DFT results

| formula | system | functional | remark | result |
|---|---|---|---|---|
| amorphous indium-gallium oxide (1:1 In:Ga) | O atom (bonded to 1 In and 2 Ga; 2.08 Å from the defect) at an O vacancy holding two H (charge +2; as one H on metal and a hydroxyl; the missing O was bonded to 2 In and 1 Ga; nearest metals Ga at 1.8 Å, In at 2.3 Å, In at 2.9 Å, In at 3.7 Å and Ga at 3.7 Å) | r2SCAN | such values missed their lab check; a learned potential made the glass; the sign means little, as η is near 1 | ¹⁷O quadrupole coupling constant (C_Q) 3.41 MHz; asymmetry parameter η of the electric field gradient tensor 0.98 |
| amorphous HfO2 with 6.7 F per nm² | surface Hf atom (bonded to 3 O and 3 F, and to P of the adsorbate; 2.7 Å below the adsorbate-free surface's top heavy atom) beside intact adsorbed PH3, coverage 0.84 per nm² | r2SCAN on r2SCAN+rVV10 geometries | one small patch, and a learned potential made the glass; the surface is metastable, as it has a lower form; a bond of the surface opens | net Bader charge of the hafnium atom in the ground state 2.63 e; final-state Bader charge of Hf, including the core-hole charge 2.76 e |